First-principles data

DFT-r2SCAN gives Ca3Mg4La (P4/mmm, no. 123) a formation energy of -0.1 eV per atom.
MS-B86bl gives the (100) facet of RhPdAs (P4/nmm, no. 129) (9.6 Å thin film) a work function of 4.6 eV.
r2SCAN+rVV10 gives the (0001) facet of Sc4Co2Au (R-3m, no. 166) (7.1 Å thin film) a work function of 2.8 eV.
Stillinger-Weber (force field) predicts that Cd2Hg3STe4 (Cm, no. 8) (remark: without LO-TO splitting) has a highest zone-center phonon frequency of 328 cm⁻¹.
DFT-HSE06 gives Mn2NiAl3 (P4/mmm, no. 123) (remark: doubtful: it includes the strain energy of another functional's geometry) a formation energy of -0.3 eV per atom.
vdW-DF-cx predicts that ZnGa2Se3Te (C2, no. 5) (remark: doubtful: it includes the strain energy of another functional's geometry) has a formation energy of -0.5 eV per atom.
sX-LDA predicts that the (11-20) facet of Na2ZrTeO6 (R-3, no. 148) (8.3 Å thin film) has an ionization potential of 7.8 eV.
MACE-MPA-0 (machine-learned potential) predicts that CaLa2ZrO6 (P21/c, no. 14) has a formation energy of -3.5 eV per atom.